Calculated properties

AgCd (Pm-3m) (uniaxially strained by +2.4% along [111], zero transverse strain) was studied in MS2, where its density of states within about 0.2 eV of the Fermi level equals 0.254 states/eV per atom and its mean Fermi velocity equals 15.24 10⁵ m/s.

TiTa₂Al (P4/mmm) (with the lattice vectors of TiW₂Al) was studied in AM05, where its density of states within about 0.2 eV of the Fermi level equals 0.965 states/eV per atom and its mean Fermi velocity equals 3.063 10⁵ m/s.